Simulation summary

Compound  Symmetry  System  Method  Remark  Isotropic component of the ¹⁷⁷Hf hyperfine tensor [MHz]  ¹⁷⁷Hf anisotropic hyperfine parameter b (A∥ = a + 2b) [MHz]
monoclinic HfO2  P2_1/c, no. 14  Ir_i defect, charge +2, spin 1/2, about Ci symmetry, nucleus: Hf with 7 O at 2.04 to 2.25 Å and 1 Ir at 2.58 Å, 2.58 Å from the atom with the most spin, mean of 2 alike  HSE  hardly checked against measurements for such a metal; the isotropic part lacks core polarization  -4.00  0.48